Simulation summary

Be4NaP3 (space group Amm2), element: Na
functional: a learned potential, harmonic, on a structure that the potential relaxed and DFT didn't
lowest optical phonon at Γ (negative if imaginary) by a learned potential: 75 cm⁻¹
highest phonon at Γ without the LO shift by a learned potential: 637 cm⁻¹
lowest phonon among the waves that double the cell (negative if imaginary) by a learned potential: 16 cm⁻¹
most imaginary phonon (negative, or 0 if there is none) by a learned potential: 0 cm⁻¹
top of the phonon spectrum by a learned potential: 683 cm⁻¹
mean phonon frequency by a learned potential: 336 cm⁻¹

Ni3H5 (space group R-3m)
functional: DFT (r2SCAN)
formation energy: 0.04 eV per atom